Calculated properties

hexagonal KCuTe (11-20) surface (P-6m2), 11.0 Å thick layer | HSE06 hybrid DFT | conduction band minimum below the vacuum level: 2.33 eV
monoclinic MoGe5N8 (Pm), pair in the middle configuration | r2SCAN meta-GGA | largest local magnetic moment (spin contribution): 1.634 Bohr magnetons | pair interaction energy (negative = attractive): -0.354 eV
TaCo2Al (Fm-3m), W substituting for Ta, 1 in 8 | DFT (PBEsol) | electronic DOS in a window of about ±0.4 eV centered on the Fermi energy: 0.590 states/eV per atom | near-EF spin polarization: -14.63 % | total spin moment ms of the cell: 16.04 Bohr magnetons | largest local magnetic moment (spin contribution): 1.026 Bohr magnetons
cubic wolfram (Im-3m), substitutional Pt atom, 1 out of 32 | HSE06 hybrid DFT (remark: doubtful) | energy of substitution: 1.00 eV
monoclinic Ag2TeSO6 (Cm) | rev-vdW-DF2 | volume: 15.9 Å3/atom
rhombohedral LaPdAuAg (11-20) surface (R3m), 4.6 Å thick layer | HSE06 hybrid DFT (remark: doubtful: it includes the strain energy of another functional's geometry) | surface energy: 0.93 J/m²
Zr2N2Se (P63/mmc), (10-11) surface, 6.1 Å film | HISS (remark: doubtful: it includes the strain energy of another functional's geometry) | surface energy: 1.63 J/m²
cubic TiVRuSn (110) surface (F-43m), 6.7 Å thick layer | MACE-MPA-0 (machine-learned potential) | surface energy: 1.76 J/m²
TiNb2Ga2, (100) film, about 14 Å thick (on the ordered crystal's own axes), with In for the outermost Ga | HSE06 hybrid DFT | net spin moment: 0.21 μ_B/atom
monoclinic ordered In0.5Al0.25Ga0.25Se (Pm) | DFT (PBEsol) | K0: 34 GPa
CaBi, (10-10) slab, about 13 Å thick, with magnesium in place of the outermost calcium | SG4 | vacuum work function: 4.34 eV
hexagonal Ru3Pt (P6_3/mmc), Mn on the Ru site, x_Mn = 16.7% | r2SCAN meta-GGA | electronic DOS in a window of about ±0.4 eV centered on the Fermi energy: 0.914 states/eV per atom | near-EF spin polarization: 16.64 % | total spin moment ms of the cell: 1.825 Bohr magnetons | largest local magnetic moment (spin contribution): 3.602 Bohr magnetons